Computed values

MgBiKBr6 [P312, trigonal]; r2SCAN+rVV10; average electron effective mass: 1.20 mₑ
PaCrBiO5 [C2/c, monoclinic]; r2SCAN+U; average electron effective mass: 1.50 mₑ
Na2C6O6S2Cl4·2H2O [P2_1/c, monoclinic]; r2SCAN+rVV10; average electron effective mass: 6.70 mₑ
IrTlCs2Br6 [Fm-3m, cubic]; r2SCAN+rVV10; average electron effective mass: 0.43 mₑ
AgAsS2 [R-3]; r²SCAN; average electron effective mass: 1.60 mₑ
W2VYO8 [P2/c, monoclinic]; r2SCAN+U; average electron effective mass: 3.90 mₑ
Nb3Tl2Br9 [C2/m, monoclinic]; r2SCAN+rVV10; average electron effective mass: 9.30 mₑ
TlCsSiSe3 [P-1, triclinic]; r2SCAN+rVV10; average electron effective mass: 1.00 mₑ